Relaxed structures from a DFT study of interstitial C near the interface of amorphous SiO2 on amorphous InGaZnO4

They can include metastable forms and reference structures, such as a clean host or a free molecule. Learned potentials proposed many of the starting structures, and made any amorphous part.

A periodic cell (CGa20In20O150Si35Zn20), relaxed in r2SCAN:
246
Lattice="11 0 0 0 11 0 0 0 26.3236" pbc="T T T"
Si 9.339 10.069 0.107
Zn 0.443 5.853 0.177
O 7.646 9.986 0.158
O 9.806 0.549 0.384
O 6.781 1.905 0.37
O 1.492 7.635 0.41
O 4.706 3.712 0.531
Zn 8.885 2.149 0.601
Ga 6.327 0.182 0.737
O 2.154 2.62 0.76
In 5.415 5.838 0.837
O 9.534 6.152 0.788
O 2.219 10.567 0.795
O 6.625 7.514 1.113
O 9.979 9.05 1.227
C 0.849 4.767 1.78
In 8.611 7.549 1.89
Zn 3.423 3.699 2.005
Ga 0.864 8.602 1.952
In 1.859 1.023 2.197
O 8.877 3.168 2.228
O 1.833 5.031 2.533
O 6.082 10.767 2.489
O 4.517 5.391 2.668
Zn 4.667 9.324 2.735
Ga 10.551 3.587 2.803
O 2.692 8.375 2.82
O 10.929 7.364 3.134
O 0.74 10.176 3.138
O 5.951 2.8 3.193
O 0.358 1.98 3.281
O 3.533 10.855 3.325
O 3.129 2.44 3.457
Zn 7.802 2.375 3.545
Zn 3.667 6.897 3.672
O 8.153 8.5 3.692
Ga 5.692 4.506 3.827
Zn 7.391 10.238 3.897
In 5.019 1.138 4.039
O 7.137 5.62 3.963
Ga 2.269 9.769 4.114
O 8.557 0.75 4.307
Zn 0.735 5.906 4.266
O 5.143 8.148 4.261
O 10.385 4.458 4.542
In 10.664 0.591 4.674
In 9.956 8.197 4.798
Zn 6.851 7.375 4.92
O 2.502 6.171 5.021
Ga 2.585 2.208 5.216
O 6.135 10.819 5.296
O 1.758 0.574 5.399
In 8.45 4.905 5.444
O 4.823 4.566 5.458
O 7.315 3.113 5.581
O 2.696 9.023 5.71
O 10.617 9.822 5.798
O 4.289 1.882 5.943
O 8.662 6.944 5.912
Zn 5.004 9.26 5.978
O 0.259 6.988 6.095
O 10.135 1.822 6.349
O 1.911 3.579 6.293
Ga 3.237 4.984 6.332
In 7.963 1.21 6.405
Zn 10.908 3.6 6.388
Ga 1.982 7.523 6.536
Ga 5.669 3.469 6.744
O 6.237 7.905 6.948
In 2.006 10.484 7.243
O 9.497 4.747 7.328
O 3.112 6.395 7.497
Ga 10.033 6.622 7.5
O 8.19 10.463 7.491
O 6.167 1.792 7.629
O 4.262 10.117 7.601
Ga 4.531 0.934 7.684
O 6.633 4.884 7.653
Zn 10.061 9.805 7.671
O 4.045 3.891 7.916
Ga 7.536 8.791 7.91
O 2.764 1.256 8.202
O 1.601 8.605 8.167
O 9.245 8.102 8.319
Zn 10.384 1.637 8.389
Zn 5.638 6.577 8.355
O 8.515 2.202 8.479
Ga 2.426 3.028 8.461
O 0.346 10.976 8.487
Ga 7.981 4.01 8.629
O 0.583 3.239 8.749
O 0.398 6.144 8.762
Ga 6.838 1.446 9.431
In 2.299 6.962 9.422
O 4.371 7.621 9.52
Ga 10.791 4.674 9.649
O 6.857 9.064 9.617
O 5.045 0.702 9.706
In 4.778 9.599 9.763
O 6.643 3.28 9.937
Zn 4.865 4.105 9.87
O 8.959 4.9 9.942
Zn 0.944 9.653 9.994
O 3.15 3.032 10.255
O 6.272 6.057 10.428
O 3.482 5.553 10.595
O 2.853 10.112 10.753
O 7.68 0.677 10.875
In 8.375 9.607 10.92
O 10.32 10.323 10.862
In 3.154 1.12 10.979
O 1.385 8.006 11.089
Ga 7.926 5.837 11.223
O 0.542 4.973 11.317
Ga 4.784 6.726 11.325
O 9.77 2.512 11.411
Zn 2.366 4.26 11.535
O 8.954 7.3 11.664
Ga 10.578 0.893 11.826
In 7.741 2.649 11.827
O 1.277 1.6 11.958
O 4.772 8.498 12.043
In 0.141 6.909 12.346
O 5.707 2.51 12.354
Zn 10.569 3.838 12.597
O 7.615 4.638 12.593
In 2.701 8.935 12.729
O 7.585 9.47 12.848
O 3.602 1.107 13.062
O 4.575 5.719 13.081
O 9.926 0.062 13.411
O 2.191 6.866 13.386
Si 5.107 1.534 13.54
O 2.457 4.168 13.465
Ga 5.761 9.196 13.527
O 5.933 0.133 13.647
O 10.23 5.502 13.63
Zn 8.511 7.885 13.561
Zn 7.911 0.203 13.735
O 10.408 8.394 13.692
O 1.369 10.168 13.755
In 5.958 4.218 13.9
Si 3.12 5.625 13.895
In 1.898 2.03 13.987
O 8.214 2.105 14.01
O 10.856 2.695 14.131
Si 10.835 9.89 14.142
O 6.626 7.743 14.4
O 4.074 9.218 14.498
O 5.097 2.529 14.787
Si 9.467 2.557 14.967
Si 9.758 5.461 15.176
O 8.648 6.653 15.396
O 9.092 4.036 15.531
O 6.36 5.288 15.547
O 3.426 5.652 15.483
Si 6.994 6.725 15.623
O 10.366 10.032 15.705
O 2.085 2.016 15.969
O 0.04 5.712 16.11
Si 4.048 9.696 16.064
O 9.727 1.559 16.207
O 5.37 10.608 16.253
O 7.89 10.783 16.432
O 2.732 10.515 16.49
Si 9.496 0.019 16.64
Si 3.587 5.125 17.012
O 6.655 7.403 17.047
Si 2.457 0.997 17.131
O 4.382 3.743 17.07
O 4.225 8.463 17.078
Si 6.505 0.196 17.216
O 6.307 1.793 17.384
O 2.084 4.97 17.619
Si 0.576 5.548 17.613
Si 4.952 2.523 17.932
Si 5.258 7.506 17.868
O 3.781 1.408 17.992
O 4.448 6.12 17.966
O 1.263 0.913 18.219
O 9.897 10.786 18.178
O 0.567 7.04 18.25
O 10.578 4.595 18.469
O 6.469 10.53 18.691
Si 10.902 0.731 19.04
O 10.087 2.111 19.257
O 5.721 8.087 19.317
O 5.337 3.072 19.418
O 2.59 8.193 19.556
Si 10.313 3.626 19.735
Si 1.162 7.435 19.685
Si 5.879 9.616 19.878
O 4.364 10.003 20.329
O 3.061 3.964 20.361
O 0.225 0.067 20.468
O 1.396 6.083 20.527
O 0.162 8.427 20.48
Si 4.637 3.83 20.645
O 9.049 4.144 20.631
O 0.589 3.607 20.714
O 5.168 5.351 20.845
Si 3.32 8.884 20.836
Si 1.772 4.617 21.061
O 6.771 9.786 21.206
Si 0.588 9.755 21.323
O 4.009 7.69 21.707
O 2.168 9.643 21.68
O 4.858 3.001 22.019
Si 4.989 6.444 22.02
Si 8.742 3.963 22.208
O 6.479 6.998 22.256
O 7.442 3.049 22.429
O 1.985 4.766 22.651
O 10.815 9.817 22.721
Si 6.75 10.36 22.74
O 6.05 0.819 22.802
O 8.895 8.032 22.826
Si 6.044 2.414 22.94
O 10.035 3.332 22.941
O 8.459 5.404 22.971
Si 7.796 6.904 23.142
O 8.318 10.592 23.129
O 4.406 5.657 23.344
Si 9.428 9.459 23.422
O 6.054 9.346 23.762
Si 2.933 5.179 23.879
O 5.771 2.853 24.478
Si 10.541 3.499 24.476
O 2.338 6.496 24.644
O 7.45 6.943 24.735
O 0.774 2.506 24.794
O 2.974 3.867 24.843
O 10.788 5.084 24.812
O 2.88 9.223 25.033
O 9.705 9.371 25.007
O 3.035 1.083 25.116
O 9.2 3.228 25.376
Si 2.264 2.512 25.456
In 8.659 5.324 25.49
In 6.16 8.519 25.603
Si 2.738 7.715 25.66
Si 3.216 10.615 25.858
Si 6.002 3.196 26.035
O 6.869 4.578 26.217
O 4.272 7.349 26.172
O 4.827 10.399 26.28

A periodic cell (CGa20In20O150Si35Zn20, charge +1, net moment 1 μB), relaxed in r2SCAN:
246
Lattice="11 0 0 0 11 0 0 0 26.3236" pbc="T T T"
Zn 0.38 6.026 0.076
Si 9.36 10.06 0.11
O 7.669 9.968 0.178
O 9.83 0.533 0.423
O 6.799 1.879 0.362
O 1.521 7.588 0.434
O 4.733 3.696 0.484
Zn 8.889 2.125 0.591
Ga 6.334 0.158 0.736
O 2.183 2.606 0.758
In 5.443 5.816 0.845
O 9.55 6.136 0.768
O 2.201 10.531 0.792
O 6.66 7.484 1.11
O 10.014 9.024 1.212
C 0.813 4.716 1.746
In 8.633 7.542 1.893
Zn 3.581 3.55 1.994
Ga 0.868 8.623 1.97
In 1.837 1.008 2.181
O 8.848 3.194 2.203
O 1.805 5.047 2.324
O 6.078 10.779 2.494
O 4.478 5.37 2.648
Zn 4.662 9.335 2.742
O 2.654 8.382 2.837
Ga 10.47 3.555 2.889
O 10.893 7.369 3.135
O 0.727 10.205 3.143
O 5.888 2.817 3.163
O 0.336 1.991 3.256
O 3.524 10.86 3.313
O 3.079 2.434 3.46
Zn 7.749 2.399 3.531
Zn 3.652 6.905 3.679
O 8.138 8.513 3.677
Ga 5.664 4.525 3.837
Zn 7.391 10.256 3.897
O 7.118 5.623 3.963
In 5.011 1.13 4.051
Ga 2.255 9.798 4.133
O 8.545 0.781 4.286
O 5.123 8.143 4.25
Zn 0.647 5.968 4.354
O 10.345 4.489 4.524
In 10.649 0.605 4.682
In 9.915 8.231 4.808
Zn 6.836 7.389 4.915
O 2.456 6.134 4.97
Ga 2.579 2.207 5.234
O 6.122 10.809 5.293
O 1.751 0.57 5.388
O 7.28 3.104 5.538
O 4.8 4.581 5.461
In 8.379 4.919 5.502
O 2.694 9.023 5.711
O 10.619 9.836 5.799
O 4.289 1.894 5.938
O 8.641 6.96 5.906
Zn 4.989 9.256 5.992
O 0.237 7.02 6.101
O 10.125 1.841 6.341
O 1.887 3.587 6.273
Ga 3.203 4.993 6.319
In 7.956 1.23 6.406
Zn 10.902 3.611 6.447
Ga 1.955 7.552 6.558
Ga 5.632 3.469 6.748
O 6.229 7.91 6.949
O 9.501 4.765 7.317
In 2 10.492 7.256
O 3.073 6.403 7.475
Ga 10.022 6.634 7.519
O 8.192 10.465 7.453
O 6.157 1.798 7.627
O 6.655 4.88 7.609
O 4.244 10.12 7.606
Ga 4.525 0.933 7.703
Zn 10.057 9.814 7.682
O 4.029 3.908 7.913
Ga 7.524 8.811 7.91
O 2.752 1.278 8.166
O 1.58 8.616 8.171
O 9.232 8.115 8.315
Zn 10.367 1.639 8.412
Zn 5.666 6.589 8.379
O 8.505 2.212 8.468
Ga 2.419 3.037 8.478
O 0.339 10.989 8.49
O 0.569 3.256 8.73
Ga 7.957 4.008 8.651
O 0.393 6.149 8.76
Ga 6.815 1.456 9.439
In 2.294 6.967 9.427
O 4.36 7.623 9.509
O 6.852 9.089 9.616
O 5.024 0.712 9.7
Ga 10.784 4.683 9.658
In 4.769 9.601 9.787
O 6.625 3.291 9.932
Zn 4.847 4.106 9.893
O 8.951 4.92 9.928
Zn 0.932 9.666 10.02
O 3.135 3.03 10.259
O 6.27 6.071 10.41
O 3.478 5.551 10.591
O 2.843 10.121 10.755
O 7.666 0.685 10.864
In 8.364 9.62 10.944
O 10.307 10.346 10.862
In 3.142 1.126 11.011
O 1.38 8.009 11.088
Ga 7.921 5.845 11.226
O 0.536 4.979 11.319
Ga 4.78 6.728 11.326
O 9.759 2.521 11.406
Zn 2.357 4.265 11.545
O 8.944 7.311 11.664
Ga 10.57 0.906 11.846
In 7.733 2.632 11.852
O 1.268 1.619 11.969
O 4.774 8.508 12.031
O 5.69 2.507 12.344
In 0.14 6.917 12.356
Zn 10.555 3.846 12.6
O 7.602 4.636 12.581
In 2.701 8.937 12.743
O 7.588 9.483 12.872
O 3.592 1.109 13.081
O 4.575 5.725 13.071
O 9.917 0.068 13.422
O 2.193 6.871 13.383
Si 5.102 1.538 13.543
O 2.458 4.175 13.469
Ga 5.76 9.198 13.531
O 10.221 5.509 13.628
Zn 8.511 7.887 13.57
O 5.928 0.138 13.651
O 10.408 8.402 13.692
O 1.365 10.178 13.744
Zn 7.905 0.196 13.82
In 5.956 4.225 13.907
Si 3.123 5.631 13.896
In 1.891 2.044 14.005
O 8.21 2.111 14.023
O 10.848 2.702 14.129
Si 10.835 9.898 14.145
O 6.616 7.731 14.386
O 4.074 9.214 14.497
O 5.102 2.537 14.787
Si 9.465 2.568 14.978
Si 9.759 5.473 15.18
O 8.648 6.665 15.394
O 9.095 4.048 15.538
O 3.441 5.658 15.48
O 6.368 5.287 15.553
Si 6.992 6.729 15.621
O 10.379 10.038 15.711
O 2.077 2.026 15.985
O 0.046 5.728 16.105
Si 4.048 9.692 16.067
O 9.733 1.567 16.212
O 5.381 10.588 16.253
O 7.898 10.79 16.404
O 2.737 10.523 16.481
Si 9.505 0.026 16.642
Si 3.596 5.123 17.009
O 6.649 7.417 17.038
Si 2.459 0.998 17.138
O 4.388 3.739 17.061
O 4.213 8.458 17.081
Si 6.515 0.188 17.21
O 6.311 1.784 17.375
O 2.091 4.968 17.608
Si 0.587 5.554 17.606
Si 4.959 2.52 17.924
Si 5.255 7.506 17.866
O 3.787 1.407 17.994
O 4.457 6.114 17.966
O 1.266 0.898 18.227
O 9.889 10.79 18.183
O 0.588 7.043 18.252
O 10.588 4.6 18.459
O 6.499 10.521 18.686
Si 10.902 0.729 19.044
O 10.092 2.115 19.255
O 5.726 8.083 19.315
O 5.355 3.077 19.405
O 2.614 8.193 19.56
Si 10.33 3.63 19.723
Si 1.185 7.435 19.686
Si 5.898 9.611 19.872
O 4.388 10.01 20.328
O 3.08 3.957 20.365
O 0.217 0.067 20.477
O 1.421 6.083 20.53
O 0.185 8.425 20.484
Si 4.659 3.833 20.633
O 9.077 4.16 20.634
O 0.607 3.604 20.7
O 5.178 5.358 20.839
Si 3.341 8.893 20.836
Si 1.788 4.612 21.053
O 6.79 9.765 21.206
Si 0.606 9.757 21.322
O 4.032 7.703 21.718
O 2.188 9.656 21.676
O 4.896 3.005 22.007
Si 5.001 6.446 22.016
Si 8.775 3.954 22.204
O 6.497 6.981 22.267
O 7.486 3.026 22.419
O 1.988 4.754 22.65
O 10.842 9.806 22.728
Si 6.769 10.347 22.735
O 6.07 0.807 22.791
O 8.919 8.018 22.837
Si 6.08 2.402 22.915
O 10.072 3.327 22.942
O 8.486 5.385 22.997
Si 7.817 6.891 23.145
O 8.337 10.581 23.127
O 4.412 5.655 23.341
Si 9.45 9.453 23.418
O 6.076 9.344 23.774
Si 2.949 5.148 23.869
O 5.818 2.847 24.457
Si 10.569 3.46 24.478
O 2.347 6.448 24.676
O 7.474 6.926 24.742
O 0.791 2.461 24.807
O 2.99 3.83 24.826
O 10.829 5.041 24.838
O 2.887 9.184 25.047
O 9.724 9.372 25.008
O 3.058 1.047 25.13
Si 2.289 2.479 25.449
O 9.22 3.2 25.37
In 8.664 5.287 25.464
In 6.192 8.497 25.6
Si 2.772 7.676 25.666
Si 3.221 10.578 25.869
Si 6.041 3.175 26.011
O 6.904 4.551 26.238
O 4.3 7.323 26.182
O 4.827 10.359 26.309

A periodic cell (CGa20In20O150Si35Zn20, charge +2), relaxed in r2SCAN:
246
Lattice="11 0 0 0 11 0 0 0 26.3236" pbc="T T T"
O 6.449 4.564 0.02
O 7.611 9.998 0.091
Si 9.303 10.023 0.115
O 6.899 1.928 0.307
O 1.323 7.838 0.298
O 9.817 0.487 0.403
O 4.439 2.87 0.4
Zn 8.935 2.108 0.553
Ga 6.365 0.245 0.725
O 9.307 6.165 0.738
O 1.767 2.832 0.817
O 2.258 10.706 0.786
O 1.271 4.997 0.908
In 5.273 6.082 0.854
C 1.051 3.878 1.346
O 6.398 7.786 1.289
O 9.856 8.996 1.285
In 8.496 7.492 2.018
Ga 0.692 8.489 2.014
O 8.959 3.104 2.223
Zn 4.103 3.256 2.189
In 1.903 0.802 2.393
O 6.267 10.846 2.499
O 4.553 5.193 2.561
Ga 10.655 3.393 2.814
O 2.391 7.971 2.832
Zn 5.244 9.138 2.763
O 10.676 7.245 3.114
O 5.899 2.759 3.206
O 0.807 10.03 3.199
O 0.386 1.806 3.338
O 3.711 10.482 3.252
O 3.154 2.204 3.465
Zn 7.819 2.342 3.53
Zn 3.652 6.734 3.656
O 8.085 8.489 3.794
Ga 5.816 4.516 3.863
O 7.25 5.629 3.869
Ga 2.414 9.419 3.999
Zn 7.51 10.278 4.033
In 5.029 0.94 4.074
Zn 0.679 5.927 4.226
O 5.122 7.897 4.235
O 8.613 0.783 4.42
O 10.472 4.373 4.425
O 2.479 5.695 4.706
In 10.74 0.515 4.812
In 9.92 8.188 4.853
Zn 6.858 7.296 5.043
Ga 2.665 2.13 5.306
O 6.054 10.58 5.271
O 1.854 0.507 5.404
In 8.57 4.847 5.37
O 7.362 3.124 5.51
O 4.914 4.604 5.457
O 2.765 8.885 5.698
O 4.403 1.865 5.922
O 8.691 6.859 5.917
O 10.699 9.738 5.872
O 0.287 6.926 6.035
Zn 4.928 9.111 6.022
O 1.974 3.498 6.339
Ga 3.243 4.955 6.25
O 10.251 1.809 6.421
In 8.112 1.319 6.513
Zn 0.011 3.583 6.493
Ga 1.882 7.576 6.654
Ga 5.703 3.483 6.771
O 6.274 7.874 6.967
O 9.569 4.708 7.275
In 2.067 10.48 7.261
O 3.032 6.367 7.381
O 8.255 10.455 7.413
Ga 10.034 6.58 7.496
O 6.24 1.787 7.625
O 6.71 4.871 7.649
O 4.259 10.091 7.621
Ga 4.605 0.9 7.706
Zn 10.107 9.798 7.759
O 4.105 3.917 7.9
Ga 7.556 8.829 7.913
O 2.828 1.281 8.135
O 1.601 8.62 8.196
O 9.257 8.083 8.273
Zn 5.761 6.558 8.433
Zn 10.463 1.642 8.519
O 8.586 2.214 8.513
Ga 2.493 3.038 8.458
O 0.412 10.978 8.517
Ga 8.012 4.006 8.67
O 0.433 6.152 8.73
O 0.639 3.266 8.758
In 2.338 6.943 9.434
Ga 6.842 1.45 9.472
O 4.389 7.603 9.478
O 6.891 9.101 9.616
O 5.067 0.696 9.687
Ga 10.837 4.697 9.665
In 4.798 9.58 9.816
O 6.676 3.286 9.944
Zn 4.896 4.094 9.905
O 9.001 4.964 9.907
Zn 0.965 9.684 10.068
O 3.187 3.026 10.251
O 6.306 6.079 10.428
O 3.515 5.54 10.591
O 2.878 10.129 10.771
O 7.696 0.684 10.888
O 10.32 10.37 10.861
In 3.164 1.133 11.025
In 8.384 9.621 10.989
O 1.412 8.011 11.079
Ga 7.964 5.856 11.236
O 0.579 5.002 11.321
Ga 4.806 6.717 11.348
O 9.782 2.54 11.396
Zn 2.39 4.25 11.546
O 8.964 7.339 11.67
Ga 10.584 0.924 11.865
In 7.757 2.628 11.882
O 1.287 1.635 11.967
O 4.799 8.511 12.02
O 5.701 2.52 12.339
In 0.167 6.94 12.367
Zn 10.58 3.869 12.593
O 7.628 4.644 12.581
In 2.717 8.952 12.761
O 7.608 9.488 12.91
O 3.603 1.128 13.091
O 4.591 5.73 13.076
O 9.921 0.081 13.428
O 2.212 6.884 13.377
Si 5.117 1.552 13.544
O 2.473 4.183 13.47
Ga 5.771 9.209 13.539
O 5.94 0.15 13.636
O 10.226 5.532 13.616
Zn 8.527 7.892 13.597
O 10.428 8.418 13.704
O 1.372 10.201 13.748
Zn 7.909 0.198 13.891
In 5.982 4.235 13.918
Si 3.134 5.641 13.899
In 1.9 2.054 14.02
O 8.219 2.124 14.027
O 10.856 2.719 14.116
Si 10.843 9.918 14.16
O 6.599 7.735 14.396
O 4.074 9.242 14.488
O 5.127 2.547 14.789
Si 9.478 2.594 14.973
Si 9.763 5.497 15.169
O 8.646 6.686 15.381
O 9.1 4.073 15.524
O 3.439 5.681 15.481
O 6.376 5.294 15.566
Si 6.988 6.742 15.631
O 10.373 10.066 15.723
O 2.038 2.029 16.003
O 0.049 5.755 16.09
Si 4.039 9.722 16.062
O 9.747 1.601 16.211
O 5.362 10.637 16.232
O 7.884 10.849 16.363
O 2.721 10.534 16.491
Si 9.495 0.065 16.642
Si 3.581 5.148 17.012
O 4.357 3.756 17.057
O 6.654 7.426 17.051
O 4.226 8.48 17.06
Si 6.498 0.229 17.192
Si 2.427 1.005 17.159
O 6.285 1.818 17.393
O 2.075 5.003 17.613
Si 0.574 5.595 17.6
Si 4.924 2.545 17.934
Si 5.251 7.526 17.863
O 3.758 1.425 18.005
O 4.445 6.138 17.967
O 0.571 7.089 18.229
O 9.838 10.853 18.193
O 1.238 0.9 18.257
O 10.561 4.66 18.458
O 6.497 10.53 18.65
Si 10.857 0.782 19.064
O 10.08 2.188 19.271
O 5.696 8.114 19.315
O 5.296 3.116 19.416
O 2.568 8.307 19.507
Si 10.279 3.711 19.732
Si 1.166 7.506 19.655
Si 5.884 9.647 19.849
O 4.38 10.078 20.309
O 3.006 3.977 20.389
O 0.12 0.119 20.509
O 1.45 6.171 20.519
O 0.144 8.472 20.454
Si 4.588 3.868 20.639
O 9.004 4.252 20.616
O 0.524 3.727 20.75
O 5.095 5.397 20.847
Si 3.292 8.99 20.792
Si 1.743 4.696 21.068
O 6.796 9.809 21.17
Si 0.541 9.794 21.315
O 2.135 9.741 21.641
O 3.957 7.78 21.664
O 4.826 3.034 22.012
Si 4.933 6.539 21.972
Si 8.658 4.001 22.17
O 6.431 7.073 22.209
O 7.432 2.983 22.31
O 1.949 4.846 22.674
O 10.775 9.763 22.727
Si 6.726 10.356 22.704
O 6.021 0.811 22.775
Si 6.033 2.406 22.865
O 9.96 3.427 22.939
O 8.844 7.959 22.943
O 8.232 5.356 23.045
Si 7.665 6.901 23.186
O 8.277 10.533 23.195
O 4.364 5.811 23.342
Si 9.404 9.407 23.455
O 5.96 9.344 23.686
Si 2.887 5.374 23.858
O 5.832 2.881 24.41
Si 10.466 3.7 24.443
O 2.243 6.711 24.558
O 10.558 5.297 24.74
O 0.776 2.813 24.778
O 7.223 6.929 24.785
O 2.994 4.135 24.938
O 9.723 9.304 25.043
O 2.842 9.422 25.006
O 2.912 1.289 25.156
Si 2.261 2.76 25.432
O 9.178 3.317 25.41
In 8.342 5.248 25.519
Si 2.627 7.911 25.595
In 6.056 8.659 25.56
Si 3.215 10.803 25.838
Si 5.859 3.042 25.999
Zn 0.082 6.396 26.2
O 4.143 7.513 26.161
O 4.839 10.586 26.197

A periodic cell (CGa20In20O150Si35Zn20, charge +2), relaxed in r2SCAN:
246
Lattice="11 0 0 0 11 0 0 0 26.3236" pbc="T T T"
Si 9.407 10.001 0.032
O 9.917 0.487 0.129
C 0.704 2.754 0.067
O 6.47 4.437 0.16
O 7.733 9.895 0.213
O 4.548 2.613 0.256
O 7.016 1.775 0.401
O 1.977 2.502 0.41
Zn 9.172 2.125 0.542
Zn 0.3 5.911 0.579
O 1.504 7.548 0.568
Ga 6.426 0.093 0.779
O 2.469 10.734 0.854
O 6.798 7.419 1.022
In 5.366 5.976 1.061
O 9.425 5.993 1.176
O 10.057 9.061 1.219
In 8.666 7.655 2.016
Ga 0.856 8.674 2.042
O 8.968 3.211 2.115
O 0.891 4.833 2.202
In 1.959 1.076 2.311
O 6.024 10.743 2.513
O 4.336 5.367 2.688
Ga 10.582 3.639 2.816
Zn 4.545 9.421 2.79
O 2.653 8.482 2.909
Zn 2.609 4.396 2.988
O 5.946 2.82 3.113
O 0.752 10.302 3.119
O 10.828 7.524 3.194
O 0.37 2.029 3.253
Zn 7.818 2.441 3.402
O 3.025 2.596 3.53
O 3.506 10.972 3.485
Ga 5.59 4.474 3.829
O 8.075 8.553 3.774
O 6.998 5.64 3.948
Zn 3.572 7.055 3.92
Zn 7.359 10.299 3.931
In 5.071 1.215 4.092
Zn 0.519 5.958 4.149
O 8.527 0.827 4.232
Ga 2.185 9.895 4.245
O 5.08 8.202 4.303
O 10.253 4.453 4.523
O 2.407 5.692 4.599
In 10.608 0.649 4.664
In 9.847 8.253 4.919
Zn 6.776 7.369 4.974
Ga 2.562 2.18 5.303
O 6.137 10.872 5.34
O 1.709 0.558 5.436
O 7.201 3.112 5.543
O 4.751 4.58 5.464
In 8.328 4.887 5.451
O 2.603 8.966 5.737
O 10.64 9.866 5.804
O 8.593 6.907 5.909
O 4.272 1.901 5.962
O 0.206 6.947 6.045
Zn 5.012 9.302 6.04
O 10.081 1.839 6.338
O 1.831 3.543 6.334
Ga 3.114 4.969 6.277
In 7.914 1.262 6.404
Zn 10.844 3.619 6.383
Ga 1.746 7.663 6.702
Ga 5.59 3.507 6.784
O 6.228 7.933 6.96
O 9.448 4.738 7.306
O 2.931 6.434 7.322
In 1.989 10.531 7.328
O 8.179 10.475 7.419
Ga 9.969 6.58 7.505
O 6.625 4.902 7.635
O 4.196 10.135 7.604
O 6.125 1.835 7.656
Zn 10.04 9.876 7.702
Ga 4.519 0.941 7.751
O 3.975 3.97 7.916
Ga 7.529 8.828 7.923
O 2.75 1.309 8.188
O 9.246 8.124 8.247
O 1.523 8.661 8.266
Zn 10.344 1.679 8.428
Zn 5.718 6.588 8.418
O 0.319 0.031 8.517
O 8.477 2.217 8.469
Ga 2.388 3.066 8.495
Ga 7.944 4.018 8.656
O 0.383 6.151 8.733
O 0.548 3.26 8.777
In 2.296 6.935 9.436
Ga 6.807 1.47 9.459
O 4.341 7.604 9.451
O 6.859 9.086 9.626
O 5.024 0.687 9.71
Ga 10.773 4.698 9.671
In 4.767 9.573 9.826
O 6.618 3.305 9.947
Zn 4.838 4.094 9.911
O 8.942 4.949 9.918
Zn 0.911 9.662 10.079
O 3.139 3.027 10.267
O 6.279 6.097 10.425
O 3.475 5.545 10.595
O 2.837 10.117 10.758
O 7.662 0.688 10.87
O 10.295 10.354 10.88
In 3.125 1.123 11.026
In 8.352 9.633 10.985
O 1.396 7.989 11.095
Ga 7.926 5.849 11.247
O 0.541 4.992 11.32
Ga 4.781 6.706 11.348
O 9.752 2.529 11.409
Zn 2.349 4.247 11.558
O 8.948 7.319 11.671
Ga 10.564 0.918 11.866
In 7.732 2.618 11.885
O 1.262 1.634 11.979
O 4.786 8.504 12.001
O 5.682 2.505 12.344
In 0.149 6.916 12.373
Zn 10.558 3.848 12.604
O 7.602 4.63 12.588
In 2.707 8.928 12.752
O 7.604 9.486 12.914
O 3.584 1.103 13.088
O 4.58 5.712 13.066
O 9.913 0.071 13.435
O 2.204 6.866 13.391
Si 5.098 1.529 13.541
O 2.459 4.168 13.478
Ga 5.776 9.186 13.526
O 5.927 0.133 13.639
O 10.224 5.508 13.63
Zn 8.527 7.88 13.585
O 10.422 8.405 13.694
O 1.372 10.189 13.722
Zn 7.898 0.188 13.922
In 5.962 4.212 13.922
Si 3.13 5.622 13.899
In 1.891 2.037 14.031
O 8.211 2.115 14.047
O 10.851 2.702 14.13
Si 10.847 9.903 14.141
O 6.614 7.694 14.364
O 4.09 9.193 14.476
O 5.099 2.523 14.789
Si 9.476 2.574 14.992
Si 9.777 5.476 15.188
O 8.663 6.668 15.394
O 3.472 5.644 15.475
O 9.115 4.053 15.555
O 6.391 5.268 15.563
Si 7.005 6.716 15.614
O 10.419 10.042 15.712
O 2.043 2.001 16.017
Si 4.066 9.669 16.048
O 0.076 5.733 16.096
O 9.754 1.57 16.223
O 5.407 10.554 16.233
O 7.92 10.796 16.334
O 2.762 10.509 16.447
Si 9.528 0.024 16.63
Si 3.629 5.101 17
O 6.662 7.419 17.022
Si 2.468 0.961 17.146
O 4.417 3.717 17.052
O 4.219 8.431 17.056
Si 6.541 0.169 17.179
O 6.324 1.759 17.362
O 2.126 4.933 17.596
Si 0.627 5.529 17.592
Si 5.267 7.492 17.848
Si 4.976 2.497 17.919
O 3.8 1.387 17.988
O 4.481 6.095 17.959
O 9.873 10.768 18.173
O 1.301 0.784 18.255
O 0.629 7.003 18.266
O 10.635 4.557 18.427
O 6.568 10.488 18.646
Si 10.916 0.661 19.048
O 10.17 2.078 19.248
O 5.731 8.074 19.296
O 5.375 3.061 19.397
O 2.638 8.242 19.51
Si 10.396 3.595 19.694
Si 1.262 7.4 19.681
Si 5.937 9.602 19.835
O 4.434 10.051 20.276
O 3.142 3.839 20.538
O 1.606 6.053 20.504
O 0.244 8.334 20.524
O 0.162 10.984 20.487
O 9.134 4.106 20.593
O 0.649 3.614 20.704
Si 4.742 3.825 20.652
O 5.181 5.385 20.78
Si 3.369 8.948 20.778
Si 1.843 4.586 21.102
O 6.832 9.723 21.169
Si 0.624 9.696 21.328
O 2.219 9.695 21.638
O 4.055 7.757 21.656
Si 5.017 6.498 21.937
O 5.138 3.058 22.025
Si 8.836 3.917 22.157
O 6.502 7.021 22.234
O 7.736 2.775 22.388
O 1.952 4.785 22.718
O 10.879 9.696 22.749
Si 6.81 10.27 22.704
O 6.116 0.734 22.773
O 8.939 7.882 22.845
Si 6.274 2.32 22.882
O 8.348 5.287 22.873
O 10.185 3.54 23.007
Si 7.802 6.784 23.116
O 8.375 10.457 23.132
O 4.415 5.733 23.271
Si 9.478 9.312 23.405
O 6.079 9.286 23.738
Si 3.002 5.204 23.849
O 6.053 2.779 24.438
Si 10.327 3.835 24.569
O 3.222 3.837 24.748
O 7.403 6.795 24.721
O 2.395 6.394 24.787
O 3.267 0.959 24.98
O 9.714 9.175 25
O 0.631 2.876 25.104
O 10.597 5.323 25.124
O 2.85 9.157 25.158
O 8.961 3.393 25.351
Si 3.278 2.467 25.574
In 6.237 8.473 25.561
Si 2.73 7.643 25.779
In 8.369 5.364 25.895
Si 3.368 10.546 25.865
Si 6.075 2.909 26.033
O 4.97 10.284 26.247
O 4.277 7.367 26.304
